Computed values

Ta2Nb2WC5 (space group R-3m, #166) by PET-MAD-S 1.6 (machine-learned potential) → bulk modulus B 255 GPa
CdZnS2 (space group Cm, #8), +1% uniaxial strain along [001] by DFT (PBEsol) → reciprocal of the direction-averaged inverse hole effective mass 0.320 m₀, strain energy 0.438 meV atom⁻¹, applied uniaxial stress (σ > 0 for tension) 0.713 GPa
HfZrS4, sheet by DFT (PBEsol) → VBM depth below vacuum 6.34 eV
WMoSe2Te2 (space group P-6m2, #187), +1% biaxial strain in the (0001) plane, other dimensions held by r2SCAN+D3(BJ) → strain energy 2.597 meV atom⁻¹, average of the two in-plane principal stresses (tension taken as positive) 1.895 GPa